DFT results

Crystal	Symmetry	System	Method	Remark	a<sub>iso</sub>(²⁷Al) [MHz]	²⁷Al dipolar hyperfine coupling b (A<sub>∥</sub> = a<sub>iso</sub> + 2b) [MHz]
wurtzite AlN	P6<sub>3</sub>mc, no. 186	O-Zr pair (O<sub>N</sub>–Zr<sub>Al</sub>), charge 0, spin 1, about Cs symmetry, nucleus: Al with 4 N at 1.84 to 1.90 Å, 3.26 Å from the atom with the most spin, mean of 2 alike	r2SCAN on HSE06 geometries	the ground state is unsure; the isotropic part lacks core polarization	14.4	0.89
α-Al<sub>2</sub>O<sub>3</sub>	-	Cl-Cl pair (Cl<sub>O</sub>–Cl<sub>O</sub>), charge +1, spin 1/2, about C1 symmetry, nucleus: Al with 3 O at 1.78 to 1.80 Å, part of the defect and with the most spin	DD-PBE0 on HSE06 geometries	this charge is never the stable one; the isotropic part lacks core polarization	1109	41.0